Computed values

ωB97M-V//r2SCAN+rVV10 run on amorphous HfO2 with 6.7 OH per nm², reaction O-H* + Hf(OiPr)4 → O-Hf(OiPr)3* + iPrOH (Hf(OiPr)4 = tetraisopropoxohafnium) at a full inhibitor layer of aniline (bound by aniline + OH* → C6H6N* + H2O; 4.2 per nm²), 1.19 nm² cell (remark: not checked against measurements; a surface atom is drawn up, over an unknown barrier; an unconfirmed saddle; one patch of a glass that a learned potential made) finished: TS energy relative to separated reactants = 0.65 eV, increase in TS energy caused by the inhibitor, relative to the uninhibited surface, each at its best site = 3.39 eV
transition-state theory on r2SCAN+rVV10 run on clean TiN(100), reaction [C6H5O3P]H* + MoCl5 → [C6H5O3P]MoCl4* + HCl at a full inhibitor layer of phenylphosphonic acid (bound by PhPO3H2 → PC6H6O3* + ½ H2; 4.5 per nm²), cell footprint 1.78 nm², gas pressure set to 10 Pa (remark: not checked against measurements; each molecule is taken to wait as the bound ion; from a constrained structure, not a true saddle; the adsorbed precursor is ionized, so this holds only at about one per cell; with estimated vibrations) finished: log10 of the pre-exponential factor for the reaction from the adsorbed state in s⁻¹ at 400 °C = 10.8, log10 of the first-order rate constant for reaction of the adsorbed species, in s⁻¹, at 400 °C = -14.3
transition-state theory on ωB97M-V//r2SCAN+rVV10 run on amorphous SiO2 with 4.1 OH/nm², reaction O-H* + Ru(EtCp)2 → O-Ru(EtCp)* + EtCpH (Ru(EtCp)2 = bis(ethylcyclopentadienyl)ruthenium) at a full inhibitor layer of tris(dimethylamino)(methyl)silane (bound by SiMe(NMe2)3 + H* → SiC5H15N2* + C2H7N; 1.4 per nm²), cell footprint 1.45 nm², gas pressure set to 10 Pa (remark: not checked against measurements; one patch of a glass that a learned potential made; the slab has a lower form; with estimated vibrations) finished: 250 °C desorption rate constant of the gaseous product, as log10(k/s⁻¹) = 6.1, log10 of the reactive sticking coefficient at 250 °C = -24.5
transition-state theory on rev-vdW-DF2//r2SCAN+rVV10 run on clean W(110) surface, reaction Hf(MeCp)2Me2 → C14H19Hf* + H* (by C-H scission; Hf(MeCp)2Me2 = dimethylbis(methylcyclopentadienyl)hafnium) at a full inhibitor layer of acetic acid (bound by AcOH → C2H3O2* + ½ H2; 7.4 per nm²), cell footprint 1.48 nm², gas pressure set to 10 Pa (remark: not checked against measurements; from a constrained structure, not a true saddle; its electronic state is in doubt; the final products' energy is unknown; the inhibitors move aside, over an unknown barrier; with estimated vibrations) finished: log10 of the site-normalised net rate (s⁻¹) at 150 °C, parallel reactions not considered = -55.1, log10 of the site-normalised net rate (s⁻¹) at 250 °C, parallel reactions not considered = -45.2, log10 of the site-normalised net rate (s⁻¹) at 350 °C, parallel reactions not considered = -38.4
transition-state theory on rev-vdW-DF2//r2SCAN+rVV10 run on bare Ru(0001), bis(ethylcyclopentadienyl)ruthenium adsorbed on a full inhibitor layer of benzenethiol (bound by PhSH → C6H5S* + ½ H2; 1.9 per nm²), less one molecule per cell,, 1.57 nm² cell, gas at 10 Pa (remark: not checked against measurements; the inhibitors move aside, over an unknown barrier; with estimated vibrations) finished: log₁₀ of the equilibrium fractional surface coverage of the undissociated molecule at 250 °C, reactions excluded = 0.0